Task: estimate the r2SCAN+rVV10 result for the band of the C-C stretch of CH2 bonded to C and Si (mixed with the rock of CH3 bonded to C; the higher in wavenumber of 2 such; one mode per cell) at the reacting site after the step N-H* + Si(nPr)Cl3 → N-Si(nPr)Cl2* + HCl on β-Si3N4(0001) with 6.0 NH2 and 6.0 NH per nm² (1.5 nm² cell) (remark: not checked against measurements; the product may have lower forms).
Answer: infrared intensity per cell for polarization perpendicular to the surface 0.0 km/mol

Q: What does rev-vdW-DF2 give for AlH₃Br* dissociation to AlH₃* + Br* on the (110) face of Al-terminated D0₂₃ (ZrAl3-type) ZrAl₃ (remark: this method puts whole depositions too far uphill)?
A: The ΔE_r (each adsorbed species calculated separately) is -0.35 eV.

Q: What does RPBE//r2SCAN+rVV10 give for the reaction NH3 → NH2* + H* (dissociative adsorption) on uncovered Nb(110) surface (lateral cell area of 1.23 nm²) (remark: r2SCAN+rVV10 missed its lab check on barriers)?
A: The activation barrier from the adsorbed state is 0.85 eV, the ΔE_TS with reactants at infinite separation as reference is 0.25 eV and the reverse activation energy is 1.82 eV.

Q: What does HSE06 give for the Ge_Si–Au_Si pair in Si (charge 0, spin 3/2, about C3v symmetry, nucleus: Si with 3 Si at 2.35 Å and 1 Ge at 2.38 Å, 3.96 Å from the atom with the most spin, mean of 3 alike) (remark: the ground state is unsure; the isotropic part lacks core polarization)?
A: The ²⁹Si principal hyperfine coupling constant (smallest in magnitude) is -1.53 MHz, the ²⁹Si A-tensor principal component of second-largest magnitude is -1.65 MHz and the silicon-29 hyperfine interaction along the principal axis of strongest coupling is -6.17 MHz.